First-principles data

the gas-phase reaction NbO(NMe2)3 → Nb(O)H(NMe2)2 + MeN=CH2 was studied in transition-state theory on CCSD(T)//PBE0-D3(BJ) (remark: not checked against measurements), where its log10 of the high-pressure rate constant in s⁻¹ (200 °C) equals -7.9, its log10 of the high-pressure rate constant in s⁻¹ (300 °C) equals -4.2 and its log10 of the high-pressure rate constant in s⁻¹ (400 °C) equals -1.6.
Within r²SCAN+rVV10, a 3-atom Ti cluster on the bare AlN(10-10) surface (most stable isomer lying flat on the surface) (remark: its magnetic state differs between methods; the flat form isn't level) is found to have a shortest Ti-Ti distance within the cluster of 2.55 Å, a shortest distance to a surface N atom of 1.99 Å, a net Bader charge on the cluster of 2.03 e, a net Hirshfeld spin moment on the cluster of 3.7 μB and an adhesion energy against the free cluster frozen in this shape (positive if bound) of 9.24 eV.
Within ωB97M-V//ωB97X-D3(BJ), the reaction Pt(CO)2(NH3)⁺(g) → Pt(CO)(NH3)⁺(g) + CO(g) (remark: not checked against measurements) is found to have a dissociation energy at 0 K of 0.87 eV.
A Cl atom (in Cl4Ta; bonded to Ta; one of 2 alike) of the adsorbed product of the step O-H* + TaCl5 → O-TaCl4* + HCl on hydroxylated monoclinic HfO2(-111), with 2.3 terminal OH and 2.3 bridging OH per nm² (coverage 0.76 per nm²) was studied in r²SCAN on r²SCAN+rVV10 geometries (remark: the product may have lower forms), where its Bader charge of Cl (ground state) equals -0.55 e, its Bader charge of Cl (with the core hole, counting its charge) equals 0.11 e, its adsorbate's gain of Bader electrons with the core hole (which overstates the charge transfer) equals 0.28 and its range of the initial-state Cl 2p3/2 shifts over the like atoms (highest less lowest) equals 0.10 eV.